Calculated properties

| formula | system | theory | remark | result |
|---|---|---|---|---|
| H2O2 adsorbed on aminated monoclinic HfO2(001), with 3.8 bridging NH2 and 3.8 bridging OH per nm² | coverage 0.95 per nm², intact | ωB97M-V//r2SCAN+rVV10 | not checked against measurements; the surface is metastable, as it has a lower form | adsorption energy, defined as E(adsorbate/surface) − E(surface) − E(free adsorbate) -1.03 eV |
| Si(OH)F2-GeH3 + H2O2 reaction in water (Si–Ge bond oxidation, cluster model of SiGe) | stepwise oxidative pathway, 1 M etchant, 3 added explicit waters | r2SCAN-D4/SMD//B3LYP-D4 | this method missed its lab check | Gibbs free energy of association of the separated reactants into the reactant complex at 25 °C 17.4 kJ mol⁻¹; Gibbs energy of the addition intermediate at 25 °C measured from the isolated reactants 28.9 kJ mol⁻¹; ΔG(isolated reactants → TS2) at 25 °C (Ge-O formation, Si-Ge and O-O cleavage and H transfer in TS2) 22.8 kJ mol⁻¹; ΔG of the product complex vs. separated reactants (25 °C) -455.2 kJ mol⁻¹ |